Simulation summary

a mean-field microkinetic model on optB88-vdW//rev-vdW-DF2 (worse than guessing on published processes) gives thermal ALD of WSi2 on Si-terminated tetragonal WSi2(112) from WOF4, then SiCl4, then H2 (doses: 10 Pa for 2 s then 100 Pa for 10 s then 100 Pa for 10 s, with 5 s purges) (remark: this model missed its lab check; some by-products' volatility is assumed; saturation is unsure, as dense layers rebuild the surface; no growth of WSi2; that may be false, as this functional puts deposition too far uphill) a net Si GPC at 300 °C of 0.00 atoms/nm² and a net W GPC at 300 °C of 0.00 atoms/nm². a mean-field microkinetic model on optB88-vdW//rev-vdW-DF2 (worse than guessing on published processes) gives thermal AB-cycle ALD of TaSi2 (A = Ta(CH3)3Cl2, B = Si3H8) on Si-terminated TaSi2(10-12) (doses: 10 Pa for 2 s then 100 Pa for 10 s, with 5 s purges) (remark: this model missed its lab check; the model has no sink for the precursor's carbon, so any that stays limits growth; saturation is unsure, as dense layers rebuild the surface; no growth of TaSi2, with solid SiC favoured; that may be false, as this functional puts deposition too far uphill; not yet steady) a net Si GPC at 100 °C of 0.020 atoms/nm², a net Ta GPC at 100 °C of 0.0099 atoms/nm², a net Si GPC at 200 °C of 0.0085 atoms/nm², a net Ta GPC at 200 °C of 0.00 atoms/nm², a net Si GPC at 400 °C of 0.00 atoms/nm² and a net Ta GPC at 400 °C of 0.00 atoms/nm². a mean-field microkinetic model on r2SCAN+rVV10//rev-vdW-DF2 (worse than guessing on published processes) gives thermally driven atomic layer deposition of TiSi2 on TiSi2(111) (C54 phase, Si termination) with the TiCl4 half-cycle followed by the SiH2I2 half-cycle (doses: 10 Pa for 2 s then 100 Pa for 10 s, with 5 s purges) (remark: this model missed its lab check; saturation is unsure, as dense layers rebuild the surface; etching; that may be false, as this functional puts deposition too far uphill) a net Si GPC at 400 °C of -0.92 atoms/nm² and a net Ti GPC at 400 °C of -0.46 atoms/nm².